Calculated properties

According to GAM, Y₄PdNi [C2/c] has a mean density of states in a window of roughly ±0.4 eV centred on E_F of 1.309 states/eV per atom. According to DFT-PBEsol, Ta substituting for Sc (10-fold site) in Sc3FeSi3 [C2/m] (1 in 18) has a mean density of states in a window of roughly ±0.4 eV centred on E_F of 0.637 states/eV per atom. According to DFT (LDA), a Fe-for-Hf substitution (FeHf) in AlB2-type hafnium diboride (1-in-8 replacement) (remark: doubtful) has a mean density of states in a window of roughly ±0.4 eV centred on E_F of 0.265 states/eV per atom, a total magnetic moment per cell of 0.001 Bohr magnetons and a max. atomic spin moment m_s of 0.001 Bohr magnetons. At the DFT (r2SCAN) level, HfTiPt₉In [I4/mmm] shows a mean density of states in a window of roughly ±0.4 eV centred on E_F of 0.393 states/eV per atom and an energy relative to the composition-weighted average of Ti₂Pt₉In and Hf₂Pt₉In in their P4/mmm forms of 5.664 meV per atom. At the DFT-PBEsol level, a neutral Hf interstitial (Hfᵢ) in HfAs [R3m] (28 atoms per supercell) shows a mean density of states in a window of roughly ±0.4 eV centred on E_F of 0.438 states/eV per atom. According to DFT-PBEsol, InGa3N3As [Cm] has a mean density of states in a window of roughly ±0.4 eV centred on E_F of 0.072 states/eV per atom. At the DFT (r2SCAN) level, a neutral Co vacancy in YHfCo4 [F-43m] (24-atom cell) shows a mean density of states in a window of roughly ±0.4 eV centred on E_F of 0.839 states/eV per atom, an electron spin polarization in an energy window around E_F of -35.04 % and a max. atomic spin moment m_s of 1.492 Bohr magnetons. At the HSE06+D3(BJ) level, a neutral Se vacancy (site 1 of 3) in Hf2Se3Te [C2/m] (24-atom cell) shows a mean density of states in a window of roughly ±0.4 eV centred on E_F of 0.262 states/eV per atom. According to r2SCAN+D4, a neutral Ba vacancy (VBa) in BaAu₂GaSi [P4/nmm] (30 atoms per supercell) has a mean density of states in a window of roughly ±0.4 eV centred on E_F of 0.479 states/eV per atom. According to DFT (r2SCAN), a neutral Rh vacancy (VRh) (site 2 of 2) in FeRh₂Co [I4̄m2] (32 atoms per supercell) has a mean density of states in a window of roughly ±0.4 eV centred on E_F of 0.866 states/eV per atom, an electron spin polarization in an energy window around E_F of -31.81 %, a total magnetic moment per cell of 54.25 Bohr magnetons and a max. atomic spin moment m_s of 3.300 Bohr magnetons. According to hybrid DFT (HSE06), Mn substituting for Cu in Pt4Cu2Al9 [P-1] (1 in 4) has a mean density of states in a window of roughly ±0.4 eV centred on E_F of 0.192 states/eV per atom. According to DFT (r2SCAN), a Pt-for-Au substitution (PtAu) in YAuGa₆ [P4/mmm] (1-in-4 replacement) has a mean density of states in a window of roughly ±0.4 eV centred on E_F of 0.259 states/eV per atom. According to HISS, HfCo2BGe [I4mm] has a mean density of states in a window of roughly ±0.4 eV centred on E_F of 0.217 states/eV per atom. According to hybrid DFT (HSE06), a neutral Ba vacancy (VBa) in BaAuIn₂Si [I4mm] (25 atoms per supercell) has a mean density of states in a window of roughly ±0.4 eV centred on E_F of 0.326 states/eV per atom. According to r2SCAN+SOC, a neutral Ge antisite on the Hf site (GeHf) in Hf₂GeSb [P6₃/mmc] (32 atoms per supercell) has a mean density of states in a window of roughly ±0.4 eV centred on E_F of 0.419 states/eV per atom. According to DFT-PBEsol, a neutral Sb vacancy (VSb) in Pd₅Cu₂Sb [C2/m] (32 atoms per supercell) (remark: doubtful: the average over energy may be far from the value at the Fermi level itself, and can even change the other way) has a mean density of states in a window of roughly ±0.4 eV centred on E_F of 0.732 states/eV per atom. According to DFT-PBEsol, a Zn-for-Ga substitution (ZnGa) in MgIn₉Ga₂ [P4/mmm] (1-in-4 replacement) has a mean density of states in a window of roughly ±0.4 eV centred on E_F of 0.417 states/eV per atom. At the DFT-PBEsol level, an O-for-C substitution (OC) (next to 3 Hf and 3 Zr) in Hf₂Zr₂C₃ [P1̄] (1-in-12 replacement) shows a mean density of states in a window of roughly ±0.4 eV centred on E_F of 0.349 states/eV per atom. At the HSEsol level, MnFe₅GeGa [Amm2] shows a mean density of states in a window of roughly ±0.4 eV centred on E_F of 0.404 states/eV per atom, an electron spin polarization in an energy window around E_F of -42.68 % and a max. atomic spin moment m_s of 3.418 Bohr magnetons. According to r2SCAN-L, Ru₂Al₃ [I4/mmm] has a mean density of states in a window of roughly ±0.4 eV centred on E_F of 0.316 states/eV per atom. According to hybrid DFT (HSE06), an I-for-Te substitution (ITe) in ScPd₅Te [P4/mmm] (1-in-4 replacement) has a mean density of states in a window of roughly ±0.4 eV centred on E_F of 0.271 states/eV per atom. At the vdW-DF level, a neutral La antisite on the Ba site (LaBa) in BaLaBi [I4/mmm] (30 atoms per supercell) shows a mean density of states in a window of roughly ±0.4 eV centred on E_F of 1.132 states/eV per atom. According to r2SCAN+rVV10, Y₂CuNi₃Ge₄ [P4̄m2] has a mean density of states in a window of roughly ±0.4 eV centred on E_F of 0.419 states/eV per atom. At the HSE12s level, a neutral Ti-on-Ga antisite in TiRhPdGa [I-4m2] (32-atom cell) (remark: doubtful: the average over energy may be far from the value at the Fermi level itself, and can even change the other way) shows a mean density of states in a window of roughly ±0.4 eV centred on E_F of 0.321 states/eV per atom. At the DFT-PBEsol level, a neutral Sn vacancy (VSn) (site 1 of 5) in Ca₃LaSn₁₂ [P4/mmm] (32 atoms per supercell) (remark: doubtful) shows a mean density of states in a window of roughly ±0.4 eV centred on E_F of 0.495 states/eV per atom. According to DFT-PBEsol, Tl₂PdCuF₆ [I4/mmm] has a mean density of states in a window of roughly ±0.4 eV centred on E_F of 0.294 states/eV per atom. At the DFT (r2SCAN) level, a Hf-for-Ti substitution (HfTi) (3-fold site) in Ti₈SiC₃ [R3̄m] (1-in-16 replacement) shows a mean density of states in a window of roughly ±0.4 eV centred on E_F of 0.638 states/eV per atom. At the hybrid DFT (HSE06) level, Cd substituting for Ga in Ta10Ga6N [P-31m] (1 in 12) (remark: doubtful: the average over energy may be far from the value at the Fermi level itself, and can even change the other way) shows a mean density of states in a window of roughly ±0.4 eV centred on E_F of 0.341 states/eV per atom. According to HSE12, a neutral P vacancy (VP) (site 1 of 2) in La₆As₂P₃Se [P1̄] (36 atoms per supercell) has a mean density of states in a window of roughly ±0.4 eV centred on E_F of 0.229 states/eV per atom. According to DFT-PBEsol, a Ti-for-Al substitution (TiAl) in normal spinel nickel(II) aluminate (1-in-8 replacement) has a mean density of states in a window of roughly ±0.4 eV centred on E_F of 0.444 states/eV per atom, an electron spin polarization in an energy window around E_F of -99.91 %, a total magnetic moment per cell of 7 Bohr magnetons and a max. atomic spin moment m_s of 1.447 Bohr magnetons. According to BEEF-vdW, a neutral C vacancy (VC) (next to 6 Nb) in HfNbInC [P3̄m1] (32 atoms per supercell) has a mean density of states in a window of roughly ±0.4 eV centred on E_F of 0.515 states/eV per atom. At the r2SCAN-L level, LaInAl [P6̄m2] shows a mean density of states in a window of roughly ±0.4 eV centred on E_F of 0.545 states/eV per atom.